Q: What does r2SCAN-D4/SMD//B3LYP-D4 with no outer waters give for the aqueous conversion of [RuOF5]⁻ (octahedral, singlet) to [RuOF5]⁻ (octahedral, triplet) (remark: not checked against measurements; a closed shell was kept, though an open one is lower)?
A: The standard Gibbs energy change at 25 °C is -16.1 kJ/mol.

Q: What does ωB97M-V/SMD//B3LYP-D4 with no outer waters give for the aqueous conversion of [Co(C6H5O7)(OH)(H2O)2]²⁻ (distorted octahedral, quartet, ligand bound by 1 alcohol OH and 2 carboxyl O, protonated at coordinated alcohol O) to [Co(C6H5O7)(OH)]²⁻ (tetrahedral, quartet, ligand bound by 1 alcohol OH and 2 carboxyl O, protonated at coordinated alcohol O) (balanced by liquid water; ligand, in any protonation state: citrate) (remark: not checked against measurements)?
A: The standard Gibbs energy change at 25 °C is 10.9 kJ/mol.

Task: estimate the r2SCAN-D4/SMD//B3LYP-D4 with no outer waters result for the aqueous conversion of [Al(C5H8NO4)(OH)(H2O)4]⁺ (octahedral, singlet, ligand bound by 1 carboxyl O, protonated at amine N) to [Al(C5H8NO4)(OH)(H2O)3]⁺ (octahedral, singlet, ligand bound by 2 carboxyl O, protonated at amine N) (balanced by liquid water; ligand, in any protonation state: L-glutamate) (remark: not checked against measurements).
Answer: standard Gibbs energy change at 25 °C 8.6 kJ/mol

Q: What does PBE0-D3(BJ)/SMD//B3LYP-D4 with no outer waters give for the aqueous conversion of [Cu(C2H3N3)2(H2O)3]²⁺ (square pyramidal, doublet, ligand bound by 2 ring N, protonated at ring N ×2) to [Cu(C2H3N3)2(H2O)4]²⁺ (octahedral, doublet, ligand bound by 2 ring N, protonated at ring N ×2) (balanced by liquid water; ligand, in any protonation state: 1,2,4-triazole) (remark: not checked against measurements)?
A: The standard Gibbs energy change at 25 °C is 10.4 kJ/mol.

Task: estimate the LC-ωPBE-D3(BJ)/SMD//B3LYP-D4 with no outer waters result for the aqueous conversion of [BiCl4(H2O)2]⁻ (octahedral, singlet) to [BiCl4]⁻ (seesaw, singlet) (balanced by liquid water) (remark: not checked against measurements).
Answer: standard Gibbs energy change at 25 °C -13.6 kJ/mol

Task: estimate the ωB97M-V/SMD//B3LYP-D4 with 12 explicit outer waters and a learned potential's vibrations result for the aqueous conversion of [VO2(C2H4NO2)(H2O)] (trigonal bipyramidal, singlet, ligand bound by 1 amine N and 1 carboxyl O) to [VO2(C2H4NO2)(H2O)2] (octahedral, singlet, ligand bound by 1 amine N and 1 carboxyl O) (balanced by liquid water; ligand, in any protonation state: glycinate) (remark: not checked against measurements; unsure by about 10 kJ/mol).
Answer: standard Gibbs energy change at 25 °C 15.0 kJ/mol

Task: estimate the PBE0-D3(BJ)/SMD//B3LYP-D4 with no outer waters result for the aqueous conversion of [Pb(NH3)(H2O)5]²⁺ (distorted pentagonal pyramidal, singlet) to [Pb(NH3)(H2O)3]²⁺ (seesaw, singlet) (balanced by liquid water) (remark: not checked against measurements).
Answer: standard Gibbs energy change at 25 °C -9.8 kJ/mol

Task: estimate the r2SCAN-D4/SMD//B3LYP-D4 with no outer waters result for the aqueous conversion of [MoOF(OH)2(H2O)2] (distorted octahedral, doublet) to [MoOF(OH)2(H2O)] (trigonal bipyramidal, doublet) (balanced by liquid water) (remark: not checked against measurements).
Answer: standard Gibbs energy change at 25 °C 10.3 kJ/mol

Task: estimate the LC-ωPBE-D3(BJ)/SMD//B3LYP-D4 with no outer waters result for the aqueous conversion of [Co(H3SiO4)2(H2O)4] (octahedral, quartet, ligand bound by 2 O, protonated at O ×6) to [Co(H3SiO4)2(H2O)2] (tetrahedral, quartet, ligand bound by 2 O, protonated at O ×6) (balanced by liquid water; ligand, in any protonation state: silicate) (remark: not checked against measurements).
Answer: standard Gibbs energy change at 25 °C -7.1 kJ/mol

Q: What does r2SCAN-D4/SMD//B3LYP-D4 with no outer waters give for the aqueous conversion of [Co(C2H2O2S)(H2O)4] (octahedral, quartet, ligand bound by 1 carboxyl O and 1 thiol S) to [Co(C2H2O2S)(H2O)5] (octahedral, quartet, ligand bound by 1 thiol S) (balanced by liquid water; ligand, in any protonation state: thioglycolate) (remark: not checked against measurements)?
A: The standard Gibbs energy change at 25 °C is 26.5 kJ/mol.

Q: What does ωB97M-V/SMD//B3LYP-D4 with 12 explicit outer waters and a learned potential's vibrations give for the aqueous conversion of [WO(HO2)(O2)2(H2O)]⁻ (pentagonal bipyramidal, singlet, ligand bound by 5 O, protonated at O) to [WO(H2O2)(O2)2(OH)]⁻ (pentagonal bipyramidal, singlet, ligand bound by 4 O and 1 OH, protonated at O and coordinated O) (balanced by liquid water; ligand, in any protonation state: peroxide) (remark: not checked against measurements; unsure by about 10 kJ/mol)?
A: The standard Gibbs energy change at 25 °C is 8.0 kJ/mol.

Q: What does ωB97M-V/SMD//B3LYP-D4 with no outer waters give for the aqueous conversion of [Ga(C4H2O4)(H2O)4]⁺ (octahedral, singlet, ligand bound by 2 carboxyl O) to [Ga(C4H2O4)(H2O)5]⁺ (octahedral, singlet, ligand bound by 1 carboxyl O) (balanced by liquid water; ligand, in any protonation state: maleate) (remark: not checked against measurements)?
A: The standard Gibbs energy change at 25 °C is 5.7 kJ/mol.

Task: estimate the PBE0-D3(BJ)/SMD//B3LYP-D4 with no outer waters result for the aqueous conversion of [Bi(OH)2(H2O)4]⁺ (roughly octahedral, singlet) to [Bi(OH)2(H2O)3]⁺ (square pyramidal, singlet) (balanced by liquid water) (remark: not checked against measurements).
Answer: standard Gibbs energy change at 25 °C -12.2 kJ/mol

Task: estimate the LC-ωPBE-D3(BJ)/SMD//B3LYP-D4 with no outer waters result for the aqueous conversion of [CeF(H2O)7]²⁺ (distorted dodecahedral, doublet) to [CeF(H2O)6]²⁺ (pentagonal bipyramidal, doublet) (balanced by liquid water) (remark: not checked against measurements).
Answer: standard Gibbs energy change at 25 °C 1.0 kJ/mol

Q: What does ωB97M-V/SMD//B3LYP-D4 with no outer waters give for the aqueous conversion of [Cu(C2H7NO)(H2O)4]²⁺ (octahedral, doublet, ligand bound by 1 alcohol OH and 1 amine N, protonated at coordinated alcohol O) to [Cu(C2H7NO)(H2O)5]²⁺ (octahedral, doublet, ligand bound by 1 amine N, protonated at alcohol O) (balanced by liquid water; ligand, in any protonation state: ethanolamine) (remark: not checked against measurements)?
A: The standard Gibbs energy change at 25 °C is 21.4 kJ/mol.

Task: estimate the PBE0-D3(BJ)/SMD//B3LYP-D4 with no outer waters result for the aqueous conversion of [La(C5H7O2)(H2O)7]²⁺ (tricapped trigonal prismatic, singlet, ligand bound by 2 carbonyl O) to [La(C5H7O2)(H2O)5]²⁺ (capped octahedral, singlet, ligand bound by 2 carbonyl O) (balanced by liquid water; ligand, in any protonation state: acetylacetonate) (remark: not checked against measurements).
Answer: standard Gibbs energy change at 25 °C 1.2 kJ/mol

Q: What does ωB97M-V/SMD//B3LYP-D4 with 12 explicit outer waters and a learned potential's vibrations give for the aqueous conversion of [Co(NH3)4(H2O)2]²⁺ (octahedral, quartet) to [Co(NH3)4]²⁺ (tetrahedral, quartet) (balanced by liquid water) (remark: not checked against measurements; unsure by about 10 kJ/mol)?
A: The standard Gibbs energy change at 25 °C is 37.0 kJ/mol.

Task: estimate the ωB97M-V/SMD//B3LYP-D4 with no outer waters result for the aqueous conversion of [Co(C6H5N3)(H2O)5]³⁺ (octahedral, singlet, ligand bound by 1 ring N, protonated at ring N) to [Co(C6H5N3)(H2O)5]³⁺ (octahedral, quintet, ligand bound by 1 ring N, protonated at ring N) (ligand, in any protonation state: benzotriazole) (remark: not checked against measurements).
Answer: standard Gibbs energy change at 25 °C 6.6 kJ/mol

Task: estimate the ωB97M-V/SMD//B3LYP-D4 with no outer waters result for the aqueous conversion of [In(NO3)2(H2O)4]⁺ (octahedral, singlet, ligand bound by 2 O) to [In(NO3)2(H2O)3]⁺ (pentagonal bipyramidal, singlet, ligand bound by 4 O) (balanced by liquid water; ligand, in any protonation state: nitrate) (remark: not checked against measurements).
Answer: standard Gibbs energy change at 25 °C -7.1 kJ/mol

Task: estimate the PBE0-D3(BJ)/SMD//B3LYP-D4 with no outer waters result for the aqueous-phase transformation of octahedral [GeCl<sub>5</sub>(H<sub>2</sub>O)]⁻ (S = 0) into trigonal bipyramidal [GeCl<sub>5</sub>]⁻ (S = 0) (balanced by liquid water) (remark: not checked against measurements).
Answer: standard Gibbs energy change at 25 °C -16.6 kJ/mol

Q: What does r2SCAN-D4/SMD//B3LYP-D4 with no outer waters give for the aqueous conversion of [NbO(OH)3(H2O)2] (distorted octahedral, singlet) to [NbO(OH)3] (tetrahedral, singlet) (balanced by liquid water) (remark: not checked against measurements)?
A: The standard Gibbs energy change at 25 °C is 1.2 kJ/mol.

Q: What does ωB97M-V/SMD//B3LYP-D4 with no outer waters give for the aqueous conversion of [SbF(OH)2(H2O)] (seesaw, singlet) to [SbF(OH)2(H2O)2] (square pyramidal, singlet) (balanced by liquid water) (remark: not checked against measurements)?
A: The standard Gibbs energy change at 25 °C is 10.4 kJ/mol.

Task: estimate the ωB97M-V/SMD//B3LYP-D4 with no outer waters result for the aqueous conversion of [Y(NH2OH)(H2O)7]³⁺ (square antiprismatic, singlet, ligand bound by 1 O on N, protonated at amine N) to [Y(NH2OH)(H2O)8]³⁺ (tricapped trigonal prismatic, singlet, ligand bound by 1 O on N, protonated at amine N) (balanced by liquid water; ligand, in any protonation state: hydroxylamine) (remark: not checked against measurements).
Answer: standard Gibbs energy change at 25 °C 9.7 kJ/mol

Task: estimate the LC-ωPBE-D3(BJ)/SMD//B3LYP-D4 with no outer waters result for the aqueous conversion of [Ta(C6H6O7)(OH)3(H2O)] (distorted octahedral, singlet, ligand bound by 1 alcohol O and 1 carboxyl O, protonated at carboxyl O ×2) to [Ta(C6H6O7)(OH)3] (octahedral, singlet, ligand bound by 1 alcohol O and 2 carboxyl O, protonated at carboxyl O ×2) (balanced by liquid water; ligand, in any protonation state: citrate) (remark: not checked against measurements).
Answer: standard Gibbs energy change at 25 °C -3.8 kJ/mol

Task: estimate the ωB97M-V/SMD//B3LYP-D4 with no outer waters result for the aqueous conversion of [In(C4H13N3)(H2O)3]³⁺ (distorted octahedral, singlet, ligand bound by 3 amine N) to [In(C4H13N3)(H2O)4]³⁺ (capped trigonal prismatic, singlet, ligand bound by 3 amine N) (balanced by liquid water; ligand, in any protonation state: diethylenetriamine) (remark: not checked against measurements).
Answer: standard Gibbs energy change at 25 °C 14.7 kJ/mol

Task: estimate the r2SCAN-D4/SMD//B3LYP-D4 with no outer waters result for the aqueous conversion of [Zn(C7H6N2)(H2O)5]²⁺ (octahedral, singlet, ligand bound by 1 ring N, protonated at ring N) to [Zn(C7H6N2)(H2O)4]²⁺ (trigonal bipyramidal, singlet, ligand bound by 1 ring N, protonated at ring N) (balanced by liquid water; ligand, in any protonation state: benzimidazole) (remark: not checked against measurements).
Answer: standard Gibbs energy change at 25 °C 10.0 kJ/mol

Task: estimate the ωB97M-V/SMD//B3LYP-D4 with 12 explicit outer waters and a learned potential's vibrations result for the aqueous conversion of [Bi(HO2)(OH)(H2O)3]⁺ (square pyramidal, singlet, ligand bound by 1 O, protonated at O) to [Bi(HO2)(OH)(H2O)2]⁺ (seesaw, singlet, ligand bound by 1 O, protonated at O) (balanced by liquid water; ligand, in any protonation state: peroxide) (remark: not checked against measurements; unsure by about 10 kJ/mol).
Answer: standard Gibbs energy change at 25 °C 5.0 kJ/mol

Task: estimate the r2SCAN-D4/SMD//B3LYP-D4 with no outer waters result for the aqueous conversion of [MoF2(OH)4]²⁻ (octahedral, triplet) to [MoOF2(OH)2]²⁻ (trigonal bipyramidal, singlet) (balanced by liquid water) (remark: not checked against measurements).
Answer: standard Gibbs energy change at 25 °C 58.4 kJ/mol

Q: What does r2SCAN-D4/SMD//B3LYP-D4 with no outer waters give for the aqueous conversion of [Ta(O2)2(OH)3]²⁻ (distorted pentagonal bipyramidal, singlet, ligand bound by 4 O) to [Ta(HO2)(O2)(OH)4]²⁻ (pentagonal bipyramidal, singlet, ligand bound by 3 O, protonated at O) (balanced by liquid water; ligand, in any protonation state: peroxide) (remark: not checked against measurements)?
A: The standard Gibbs energy change at 25 °C is 18.9 kJ/mol.

Q: What does r2SCAN-D4/SMD//B3LYP-D4 with no outer waters give for the aqueous conversion of [CeF3(H2O)3] (distorted octahedral, doublet) to [CeF3(H2O)2] (trigonal bipyramidal, doublet) (balanced by liquid water) (remark: not checked against measurements; Ce's f orbital was held fixed, which can move it by several kJ/mol)?
A: The standard Gibbs energy change at 25 °C is -0.1 kJ/mol.

Task: estimate the ωB97M-V/SMD//B3LYP-D4 with no outer waters result for the aqueous conversion of [Au(C2H4NO2)(H2O)] (linear, singlet, ligand bound by 1 amine N) to [Au(C2H5NO2)(OH)] (linear, singlet, ligand bound by 1 amine N, protonated at carboxyl O) (balanced by liquid water; ligand, in any protonation state: glycinate) (remark: not checked against measurements).
Answer: standard Gibbs energy change at 25 °C 1.3 kJ/mol

Task: estimate the LC-ωPBE-D3(BJ)/SMD//B3LYP-D4 with no outer waters result for the aqueous conversion of [MoO3(C2H3O2)2(H2O)]²⁻ (distorted octahedral, singlet, ligand bound by 2 carboxyl O) to [MoO3(C2H3O2)2]²⁻ (octahedral, singlet, ligand bound by 3 carboxyl O) (balanced by liquid water; ligand, in any protonation state: acetate) (remark: not checked against measurements).
Answer: standard Gibbs energy change at 25 °C -9.1 kJ/mol